{"compound": "CdSr₂I₆", "space_group": "P-31m", "method": "r²SCAN+rVV10", "VB1–VB2 splitting [eV]": 0.20}
{"compound": "C₅H₆Cl₂HgI₂N₂", "space_group": "P-1", "method": "r²SCAN+rVV10", "VB1–VB2 splitting [eV]": 0.03}
{"compound": "RhCuSe₂", "space_group": "R-3m", "method": "r2SCAN", "VB1–VB2 splitting [eV]": 0.00}
{"compound": "C4H7O3N", "space_group": "Pc", "method": "r²SCAN+rVV10", "VB1–VB2 splitting [eV]": 0.00}
{"compound": "InLi₂RbBr₆", "space_group": "R-3", "method": "r²SCAN+rVV10", "VB1–VB2 splitting [eV]": 0.00}
{"compound": "C22H12N2", "space_group": "P21/c", "method": "r²SCAN+rVV10", "VB1–VB2 splitting [eV]": 0.00}
{"compound": "DyPm₂K₃Se₆", "space_group": "C2/m", "method": "r²SCAN+rVV10", "VB1–VB2 splitting [eV]": 0.00}
{"compound": "Tl5NpO6", "space_group": "C2/m", "method": "r2SCAN", "VB1–VB2 splitting [eV]": 0.45}
{"compound": "C7H6O2", "space_group": "P21/c", "method": "r²SCAN+rVV10", "VB1–VB2 splitting [eV]": 0.00}
{"compound": "NbAlBa₂S₆", "space_group": "R-3m", "method": "r2SCAN", "VB1–VB2 splitting [eV]": 0.25}
{"compound": "MoTeSe", "space_group": "P-3m1", "method": "r²SCAN+rVV10", "VB1–VB2 splitting [eV]": 0.70}
{"compound": "Li2B2Se5", "space_group": "C2/c", "method": "r2SCAN", "VB1–VB2 splitting [eV]": 0.26}
{"compound": "AcCl3", "space_group": "P63/m", "method": "r²SCAN+rVV10", "VB1–VB2 splitting [eV]": 0.00}
{"compound": "PtBr₃", "space_group": "R-3", "method": "r²SCAN+rVV10", "VB1–VB2 splitting [eV]": 0.00}
{"compound": "Ba₃AsCl₃", "space_group": "Pm-3m", "method": "r²SCAN+rVV10", "VB1–VB2 splitting [eV]": 0.00}
{"compound": "PrPtF7", "space_group": "P21/c", "method": "r2SCAN", "VB1–VB2 splitting [eV]": 0.00}
{"compound": "BeLi₂H₄", "space_group": "P2₁/c", "method": "r2SCAN", "VB1–VB2 splitting [eV]": 0.00}
{"compound": "Zn₂NaRb₂F₇", "space_group": "I4/mmm", "method": "r2SCAN", "VB1–VB2 splitting [eV]": 0.00}
{"compound": "HfCuLiSe₃", "space_group": "P2₁/m", "method": "r2SCAN", "VB1–VB2 splitting [eV]": 0.31}
{"compound": "MgCa₅S₆", "space_group": "C2/m", "method": "r2SCAN", "VB1–VB2 splitting [eV]": 0.00}
{"compound": "Ti₆Sr₂O₁₁N₂", "space_group": "Cm", "method": "r2SCAN", "VB1–VB2 splitting [eV]": 0.36}
{"compound": "C₅H₂Br₂S₃", "space_group": "P2₁/c", "method": "r²SCAN+rVV10", "VB1–VB2 splitting [eV]": 0.00}
{"compound": "Al₂MgBr₈", "space_group": "C2/c", "method": "r²SCAN+rVV10", "VB1–VB2 splitting [eV]": 0.00}
{"compound": "PdCaO₃", "space_group": "Imma", "method": "r2SCAN", "VB1–VB2 splitting [eV]": 0.32}